* monoclinic MgSnF4 (magnesium tin fluoride) (C2): evGW0 from r²SCAN smallest direct gap from eigenvalue self-consistent GW0 6.45 eV
* monoclinic copper germanium selenide (Cu2GeSe3) (Cc), (010) surface plane: r2SCAN meta-GGA (remark: on (010), next to Ge and Se) ΔE‡_diss from H2(g) (r²SCAN) 0.943 eV, E_FS(H2 dissociation, adjacent fragments, r²SCAN) -0.07 eV, E_TS for H2 dissociation in r2SCAN 0.94 eV
* tetragonal Nb-W compound NbW7(100) (P4/mmm): the study of adsorption in HSE06 (starting from r²SCAN's structures) energy of adsorption of CO from the Heyd–Scuseria–Ernzerhof (HSE06) functional -2.471 eV
* Y3IrO6 (R-3): G₀W₀@r²SCAN (with r²SCAN's spin-orbit coupling added) computed spin-orbit-corrected G0W0 minimum direct gap 3.85 eV, computed G0W0+SOC direct–fundamental gap difference 0.00 eV
* RuVTe3 (P21/m), compare: mixture: RPBE RPBE equilibrium volume 35.39 Å³/atom, formation energy computed using the RPBE functional -0.219 eV/atom, RPBE max. site moment 0.09 μB
* La2Ir2Si (C2/c): r2SCAN meta-GGA bulk modulus B_0 110 GPa
* orthorhombic Sr-Pt-Ga compound Sr3Pt2Ga (Pnma): r2SCAN meta-GGA magnetic moment 0.00 Bohr magnetons per atom
* ScZr2N3 (P-3m1): r2SCAN meta-GGA density ρ 6.30 g/cm^3, formation energy with respect to competing phases 12 meV atom⁻¹, crystal binding energy relative to isolated atoms 7.00 eV/atom, DOS at the Fermi level 0.26 per eV per atom